Calculated properties

amorphous Sb25Ge11Te37Se27 / r2SCAN with HSE06's shift (remark: a learned potential made the glass) / refractive index at 1550 nm: 3.977
melt-quenched amorphous In0.59Al0.23Zr0.18O1.59 / r2SCAN meta-GGA (remark: a learned potential made the glass) / static dielectric constant: 16.7